Calculated properties

According to DFT (r2SCAN), Tc3Ru (P63/mmc) has an average atomic basin volume of technetium from Bader analysis of 13.8 Å³ and an average atomic basin volume of ruthenium from Bader analysis of 14.6 Å³. According to r²SCAN+U, CsNp2F8 (C2/m) has an average atomic basin volume of cesium from Bader analysis of 32.0 Å³, an average atomic basin volume of neptunium from Bader analysis of 16.7 Å³ and an average atomic basin volume of fluorine from Bader analysis of 14.7 Å³.